[DFT (PBEsol)] rhombohedral Pt2Au3 (space group R-3m), (10-11) surface plane, film thickness 7.3 Å: work function = 5.56 eV
[DFT (PBEsol)] monoclinic SnSeTe (space group C2/m), (110) surface plane, film thickness 7.6 Å: work function = 4.83 eV
[TM] Sc2NiAl4Si2, (001) film, about 9 Å thick (on the ordered crystal's own axes): work function = 3.21 eV
[DFT (PBEsol)] tetragonal SrMnSi (space group P4/nmm), (100) surface plane, film thickness 3.9 Å: work function = 3.52 eV
[DFT-LDA] Ta8Rh (space group I4/mmm), (110) surface, 13.6 Å film: work function = 4.60 eV
[HSE03+SOC] Mg8La, (110) thin film, approx. thickness: 14 Å, orientation: {100} (parent cubic basis), substitution: In for outermost Mg: work function = 4.02 eV
[r2SCAN+rVV10] CoPtSe4, neutral selenium-on-cobalt antisite defect in a sheet, cell size N_atoms = 36: work function = 5.62 eV
[DFT (PBEsol)] rhombohedral Ir3RhCo4 (space group R3m), (11-20) surface plane, film thickness 6.6 Å: work function = 4.69 eV
[N12] La3B2N4 (space group Immm), (100) surface, 3.6 Å film: work function = 2.28 eV
[r2SCAN meta-GGA] CeRuSi3 (space group I4mm), (100) surface, 4.1 Å film: work function = 4.29 eV
[DFT-LDA] tetragonal ZrNi2Ge3 (space group I4/mmm), (101) surface plane, film thickness 7.7 Å: work function = 4.78 eV
[HSE06 hybrid DFT] TiRuAgAl (space group I-4m2), (100) surface, 3.7 Å film (remark: doubtful): work function = 3.67 eV